glassy Si–La–O (28.5 at.% Si, 5.8 at.% La and 65.7 at.% O) / a learned potential / density: 2.897 g/cm³ / number density: 65.56 atoms/nm³ / mean coordination of the cations: 4.427
glassy Si–O–N (34.5 at.% Si, 58.3 at.% O and 7.2 at.% N) / a learned potential / density: 2.325 g/cm³ / number density: 69.89 atoms/nm³ / mean coordination of the cations: 3.997
glassy Ga–Sn–O (19.8 at.% Ga, 16.8 at.% Sn and 63.4 at.% O) / r2SCAN+rVV10 (remark: a learned potential made the glass) / density: 6.001 g/cm³ / Young's modulus: 126 GPa / mean coordination of the cations: 5.25 / mean bond length: 1.986 Å / formation energy: -1.86 eV/atom
melt-quenched amorphous ZrNiCuW (atomic ratio Zr:Ni:Cu:W = 51:29:13:7) / r2SCAN (remark: a learned potential made the glass) / density: 8.096 g/cm³ / mean coordination: 12.2 / mean bond length: 2.910 Å / formation energy: -0.142 eV/atom